aqueous oxidation of the Si-As bond of SiH2(OH)-AsH2 (a cluster model of arsenic-doped silicon) by H2O2 with HCl, 3 further explicit waters, etchant at 1 mol/L, its parts already together, multistep oxidation by ωB97M-V/SMD//B3LYP-D4 (remark: this method missed its lab check; the change with temperature is unreliable) -> Gibbs free energy barrier at 80 °C (largest rise from the reactants or any preceding minimum) 98.8 kJ mol⁻¹, log10 k (Eyring, per bond, k in s⁻¹, 80 °C, 1 M preassociated etchant) -1.7
the aqueous cleavage of the Ge-S bond of Ge(OH)3-SGeH3 (a cluster model of sulfur-passivated germanium) by HF, 3 further explicit waters, etchant at 1 mol/L, associative path by ωB97M-V/SMD//B3LYP-D4 (remark: this method missed its lab check; the change with temperature is unreliable) -> Gibbs free energy barrier at 80 °C (largest rise from the reactants or any preceding minimum) 81.0 kJ mol⁻¹, log10 k (Eyring, per bond, k in s⁻¹, 80 °C, 1 M etchant) 0.9
F⁻-induced Si–O bond scission in the SiO2 model cluster Si(OSiH3)(OH)2-OSiH3 in water, 2 further explicit waters, etchant at 1 mol/L, associative path by ωB97M-V/SMD//B3LYP-D4 (remark: this method missed its lab check; the change with temperature is unreliable) -> Gibbs free energy barrier at 80 °C (largest rise from the reactants or any preceding minimum) 61.9 kJ mol⁻¹, log10 k (Eyring, per bond, k in s⁻¹, 80 °C, 1 M etchant) 3.7
Si–H oxidation in Si(GeH3)3–H (SiGe model cluster) by ClO⁻(aq), 3 further explicit waters, etchant at 1 mol/L, multistep oxidation by ωB97M-V/SMD//B3LYP-D4 (remark: this method missed its lab check; the change with temperature is unreliable; only the oxidant's O transfer was searched, and its Cl transfer may be much faster) -> Gibbs free energy barrier at 80 °C (largest rise from the reactants or any preceding minimum) 110.4 kJ mol⁻¹, log10 k (Eyring, per bond, k in s⁻¹, 80 °C, 1 M etchant) -3.5
Si-H scission by F⁻ (aq., SiH(SiH3)(OH)-H cluster for Si), 3 further explicit waters, etchant at 1 mol/L, associative path by ωB97M-V/SMD//B3LYP-D4 (remark: this method missed its lab check; the change with temperature is unreliable) -> Gibbs free energy barrier at 80 °C (largest rise from the reactants or any preceding minimum) 96.3 kJ mol⁻¹, log10 k (Eyring, per bond, k in s⁻¹, 80 °C, 1 M etchant) -1.4
aqueous cleavage of the Si-Si bond of Si(OSiH3)2(SiH3)-SiH3 (a cluster model of silicon under its native oxide) by F⁻, 3 further explicit waters, etchant at 1 mol/L, associative path by ωB97M-V/SMD//B3LYP-D4 (remark: this method missed its lab check; the change with temperature is unreliable; B3LYP-D4 and ωB97M-V disagree, so the saddle may be misplaced) -> Gibbs free energy barrier at 80 °C (largest rise from the reactants or any preceding minimum) 67.1 kJ mol⁻¹, log10 k (Eyring, per bond, k in s⁻¹, 80 °C, 1 M etchant) 2.9
aqueous-phase scission of the silicon–germanium bond in Si(GeH3)(OH)2-GeH3 (a molecular model for SiGe) by the OH⁻ ion, 1 further explicit water, etchant at 1 mol/L, associative path by ωB97M-V/SMD//B3LYP-D4 (remark: this method missed its lab check; the change with temperature is unreliable; with so few waters the barrier may be far off; ωB97M-V's barriers for Ge and SiGe are far above those from measured etch rates) -> Gibbs free energy barrier at 80 °C (largest rise from the reactants or any preceding minimum) 52.6 kJ mol⁻¹, log10 k (Eyring, per bond, k in s⁻¹, 80 °C, 1 M etchant) 5.1
aqueous hydrolysis of the Si-N bond of Si(OSiH3)3-NHSiH3 (SiON cluster model) assisted by NH3, 3 further explicit waters, etchant at 1 mol/L, associative path by ωB97M-V/SMD//B3LYP-D4 (remark: this method missed its lab check; the change with temperature is unreliable; ωB97M-V's Si-N barriers are far below those from measured etch rates) -> Gibbs free energy barrier at 80 °C (largest rise from the reactants or any preceding minimum) 74.0 kJ mol⁻¹, log10 k (Eyring, per bond, k in s⁻¹, 80 °C, 1 M etchant) 1.9
aqueous cleavage of the Si-Si bond of SiF3-SiH2PH2 (a cluster model of phosphorus-doped silicon) by water, 3 further explicit waters, in pure water, associative path by ωB97M-V/SMD//B3LYP-D4 (remark: this method missed its lab check; the change with temperature is unreliable) -> Gibbs free energy barrier at 80 °C (largest rise from the reactants or any preceding minimum) 99.4 kJ mol⁻¹, base-10 logarithm of the per-bond Eyring rate (s⁻¹) in neat water at 80 °C -1.8, Gibbs free energy barrier at 160 °C (largest rise from the reactants or any preceding minimum) 112.5 kJ mol⁻¹, base-10 logarithm of the per-bond Eyring rate (s⁻¹) in neat water at 160 °C -0.6
aqueous-phase B–N bond cleavage of B(NH2)2–NHB(NH2)2 by the F⁻ anion (cluster model of boron nitride), 3 further explicit waters, etchant at 1 mol/L, associative path by ωB97M-V/SMD//B3LYP-D4 (remark: this method missed its lab check; the change with temperature is unreliable) -> Gibbs free energy barrier at 80 °C (largest rise from the reactants or any preceding minimum) 131.8 kJ mol⁻¹, log10 k (Eyring, per bond, k in s⁻¹, 80 °C, 1 M etchant) -6.6
aqueous-phase scission of the silicon–germanium bond in SiF3-Ge(GeH3)3 (a molecular model for SiGe) by the OH⁻ ion, 3 further explicit waters, etchant at 1 mol/L, associative path by ωB97M-V/SMD//B3LYP-D4 (remark: this method missed its lab check; the change with temperature is unreliable; rough, as its top isn't a saddle; ωB97M-V's barriers for Ge and SiGe are far above those from measured etch rates) -> Gibbs free energy barrier at 80 °C (largest rise from the reactants or any preceding minimum) 47.9 kJ mol⁻¹, log10 k (Eyring, per bond, k in s⁻¹, 80 °C, 1 M etchant) 5.8
the aqueous cleavage of the Si-Si bond of SiF3-SiH2PH2 (a cluster model of phosphorus-doped silicon) by F⁻, 3 further explicit waters, etchant at 1 mol/L, associative path by ωB97M-V/SMD//B3LYP-D4 (remark: this method missed its lab check; the change with temperature is unreliable) -> Gibbs free energy barrier at 80 °C (largest rise from the reactants or any preceding minimum) 68.3 kJ mol⁻¹, log10 k (Eyring, per bond, k in s⁻¹, 80 °C, 1 M etchant) 2.8
W-O bond breaking by HF(aq) in WO3 modeled as a WO2(OH)-OWO2OH cluster, 1 further explicit water, etchant at 1 mol/L, a path on which the metal first binds the new group by ωB97M-V/SMD//B3LYP-D4 (remark: this method missed its lab check; the change with temperature is unreliable; the vibrations don't confirm a saddle; the metal has fewer neighbors than in many solids, so may react far more easily than its film; the metal may hold too few waters; ωB97M-V's barriers on metals are below measured ones; forms with a further bridge, which can be much lower, were left out) -> Gibbs free energy barrier at 80 °C (largest rise from the reactants or any preceding minimum) 51.2 kJ mol⁻¹, log10 k (Eyring, per bond, k in s⁻¹, 80 °C, 1 M etchant) 5.3
the aqueous cleavage of the Ga-O bond of Ga(OH)2(H2O)-OZn(OH)(H2O)2 (a cluster model of an oxide of In, Ga, Zn or Sn, such as IGZO or ITO) by H2O2 (keeping its O-O bond), 3 further explicit waters, etchant at 1 mol/L, a path on which the metal first binds the new group by ωB97M-V/SMD//B3LYP-D4 (remark: this method missed its lab check; the change with temperature is unreliable; the metal has fewer neighbors than in many solids, so may react far more easily than its film; the metal may hold too few waters; ωB97M-V's barriers on metals are below measured ones; forms with a further bridge, which can be much lower, were left out) -> Gibbs free energy barrier at 80 °C (largest rise from the reactants or any preceding minimum) 36.6 kJ mol⁻¹, log10 k (Eyring, per bond, k in s⁻¹, 80 °C, 1 M etchant) 7.5
wet-etch cleavage of the Si-C bond of Si(OH)3-C6H5 by OH⁻ in water (cluster stand-in for an as-deposited or plasma-exposed low-k film), 3 further explicit waters, etchant at 1 mol/L, associative path by ωB97M-V/SMD//B3LYP-D4 (remark: this method missed its lab check; the change with temperature is unreliable; B3LYP-D4 and ωB97M-V disagree, so the saddle may be misplaced) -> Gibbs free energy barrier at 80 °C (largest rise from the reactants or any preceding minimum) 117.5 kJ mol⁻¹, log10 k (Eyring, per bond, k in s⁻¹, 80 °C, 1 M etchant) -4.5
Si-N cleavage reaction in silicon nitride wet etching by aqueous H2PO4⁻ (model cluster Si(OH)F2-NHSiH3), 3 further explicit waters, etchant at 1 mol/L, associative path by ωB97M-V/SMD//B3LYP-D4 (remark: this method missed its lab check; the change with temperature is unreliable; ωB97M-V's Si-N barriers are far below those from measured etch rates) -> Gibbs free energy barrier at 80 °C (largest rise from the reactants or any preceding minimum) 33.6 kJ mol⁻¹, log10 k (Eyring, per bond, k in s⁻¹, 80 °C, 1 M etchant) 7.9, Gibbs free energy barrier at 160 °C (largest rise from the reactants or any preceding minimum) 50.9 kJ mol⁻¹, log10 k (Eyring, per bond, k in s⁻¹, 160 °C, 1 M etchant) 6.8